Calculated properties

| compound | space group | method | result |
|---|---|---|---|
| tetragonal Ba₂AuZn | P4/mmm | DFT-r2SCAN | interband ε2 (3 eV) 3.4; interband ε2 (5 eV) 4.1 |
| monoclinic Y₄N₂Te₃ | C2/m | r2SCAN+rVV10 | nearest neighbours (Y–N) 2.09 Å; nearest neighbours (Y–Te) 3.02 Å |
| monoclinic Ti₆C₂O₂N | C2/m | DFT-r2SCAN | elastic constant (C46) 5.6 GPa |
| orthorhombic CaMg₄Ag₂ | Cmmm | DFT-r2SCAN | mean Bader charge (Ca) 1.42 e; mean Bader charge (Mg) 0.81 e; mean Bader charge (Ag) -2.34 e |
| triclinic SeS | P1 | r2SCAN+rVV10 | elastic constant (C45) -0.8 GPa; elastic constant (C46) -0.8 GPa; elastic constant (C56) 7.3 GPa |
| tetragonal WMo₂Mn₅B₂ | P4/mbm | DFT-r2SCAN | states at the Fermi level per eV per atom of its element (W 5d) 0.43; states at the Fermi level per eV per atom of its element (Mo 4d) 0.82; states at the Fermi level per eV per atom of its element (Mn 3d) 0.69; states at the Fermi level per eV per atom of its element (B 2p) 0.20 |
| cubic LiYAuGa | F4̄3m | DFT-r2SCAN | distance to the next valence band 0.47 eV |
| trigonal NaAc₃Co₂O₉ | P321 | DFT-HSE06 | computed band gap 2.36 eV |
| tetragonal CaScMo₂O₈ | I4̄ | r2SCAN+U | largest spin moment within a sphere 0.46 μB |
| Ta6Rh5Ir | Immm | DFT-r2SCAN | interband ε2 (3 eV) 21; interband ε2 (5 eV) 13 |
| hexagonal Sc₃Zr₃MnAs₂ | P6̄2m | DFT-r2SCAN | resistivity times mean free path along worst axis 46.0 ×10⁻¹⁶ Ω m² |
| cubic LiMnIrH₆ | F4̄3m | DFT-r2SCAN | net moment 0.00 μB per atom |
| monoclinic Rb₂(HTe)(SeH) | Pm | DFT-HSE06 | computed band gap 3.49 eV |
| tetragonal MgZrPt₂Sb₂ | I4̄2d | DFT-r2SCAN | hole mass (in the ab plane) 0.47 m_e; hole mass (along c) 0.17 m_e |
| Ti5Ru6Ga | Immm | DFT-r2SCAN | plasma frequency 3.54 eV; rms Fermi velocity 5.46 ×10⁵ m/s; resistivity times mean free path 22.7 ×10⁻¹⁶ Ω m²; lowest plasma frequency 3.25 eV; highest plasma frequency 3.86 eV; resistivity times mean free path along best axis 19.5 ×10⁻¹⁶ Ω m² |
| Y6GaSi2 | Immm | DFT-r2SCAN | net moment 0.00 μB per atom |
| Zr2Co2Ir2ZnAl | P-4m2 | DFT-r2SCAN | sizes of spin moments (with spin-orbit coupling, Co) 1.35 μB |
| tetragonal BaPtN | P4₂/mmc | DFT-r2SCAN | states at Fermi level with spin-orbit coupling 0.29 per eV per atom |
| TlAuS2 | P4/mbm | r2SCAN+rVV10 | wavelength (dip in reflectance) 480 nm; reflectance (dip in reflectance) 33 % |
| hexagonal Yb₃Ni₁₃B₂ | P6/mmm | DFT-r2SCAN | nearest neighbours (Ni–B) 2.01 Å; nearest neighbours (Ni–Ni) 2.40 Å; nearest neighbours (Yb–B) 2.83 Å; nearest neighbours (Yb–Ni) 2.83 Å |
| rhombohedral ordered Cs₀.₅Na₀.₅GaI₄ | R3̄ | r2SCAN+rVV10 | field gradient Vzz (Cs) -0.65 ×10²¹ V/m²; field gradient's asymmetry (Cs) 0.00; quadrupole coupling size (Cs) 0.054 MHz; highest NQR line (Cs) 0.012 MHz; field gradient Vzz (Na) -0.069 ×10²¹ V/m²; field gradient's asymmetry (Na) 0.00 |
| orthorhombic SrNi₂Ga₅ | Immm | DFT-r2SCAN | states at the Fermi level 0.26 per eV per atom |
| rhombohedral Tm₂GeI₂ | R3̄m | r2SCAN+rVV10 | hole mass (in the ab plane) 0.56 m_e; hole mass (along c) 9.3 m_e |
| monoclinic V₄Cr₂Si₃C₃ | C2/c | DFT-r2SCAN | net moment 0.00 μB per atom |